DFT results

Crystal; Symmetry; System; Method; D(E) averaged from about 0.2 eV below to about 0.2 eV above EF [states/eV per atom]
rhombohedral RhCu5(10-10); R32; film 6.4 angstroms in thickness; DFT (PBEsol); 0.602